ordered Hf0.5Zr0.5NbN2 [P-6m2, No. 187], neutral nitrogen vacancy defect (next to 3 Nb and 3 Zr), 32 atoms/cell | HSE12s | density of states within about 0.4 eV of the Fermi level 0.316 states/eV per atom